{"compound": "CHC(O)CHCC(C)CC(ads) → CCC(C)CCHC(C)O(ads) + H(ads) on the Ru(10-11) surface", "method": "r2SCAN+rVV10//rev-vdW-DF2", "remark": "not checked against measurements", "reaction energy E_rxn, non-interacting separate adsorbates [eV]": -0.18}
{"compound": "Ir(CH2CHCH2)3* → Ir(CH2CHCH2)2* + CH2CHCH2* on Ir(211)", "method": "r2SCAN+rVV10//rev-vdW-DF2", "remark": "this method puts whole depositions too far uphill", "reaction energy E_rxn, non-interacting separate adsorbates [eV]": -1.48}